Simulation summary

formula; space group; system; functional; result
OsMo2Te4; P-1; temperature: 600, bands: hse06, carriers: holes, doping: 19; r2SCAN's bands fitted to HSE06's (with spin-orbit coupling); band gap of the bands used, in HSE06 with spin-orbit coupling 0.44 eV
MoF3; Pm-3m; -; r2SCAN+U; "shear modulus 37 GPa; Young's modulus 100 GPa"